First-principles data

1. NaBr(100) grown on Li3TaO4(001): r2SCAN+rVV10 with HSE06 band edges E_v(NaBr) - E_v(Li3TaO4) 0.983 eV, E_c(NaBr) - E_c(Li3TaO4) 0.163 eV
2. ZnTe(110) grown on cubic ZnS(110): r2SCAN+rVV10 with HSE06 band edges E_v(ZnTe) - E_v(ZnS) 1.36 eV, E_c(ZnTe) - E_c(ZnS) -0.0124 eV
3. c-BN(110) grown on SrWO4(112): r2SCAN+rVV10 with HSE06 band edges E_v(BN) - E_v(SrWO4) 1.79 eV, E_c(BN) - E_c(SrWO4) 1.63 eV
4. Sc2O2S(0001) grown on LaYO3(110): r2SCAN+rVV10 with HSE06 band edges E_v(Sc2O2S) - E_v(LaYO3) 1.43 eV, E_c(Sc2O2S) - E_c(LaYO3) -1.68 eV